Simulation summary

HSE06 run on ordered Mg₀.₂₅Hg₀.₁₂₅Zn₀.₆₂₅Se in P3m1, #156, uniaxial strain ε = +3% along [11-20] finished: computed Eg = 1.44 eV
MN15 run on Ca₃STe₂ in I4/mmm, #139, at the lattice parameters of Sr₃STe₂ finished: computed Eg = 4.03 eV
DD-PBE0 run on MgZn₂Se₃ in Pmn2₁, #31 finished: computed Eg = 2.80 eV
HSE06 run on L12 Fe₃Pt finished: computed Eg = 0.00 eV
revM06 run on RbLi2YCl6 in R-3, at 6 GPa finished: computed Eg = 8.48 eV
r2SCAN+rVV10 run on TaWS₃Se in P3m1, #156 finished: computed Eg = 0.00 eV
LDA (VWN) run on β1-Cu₃Al finished: computed Eg = 0.00 eV
rVV10 run on HfMo₃S₆Te₂ in P3m1, #156 finished: computed Eg = 0.00 eV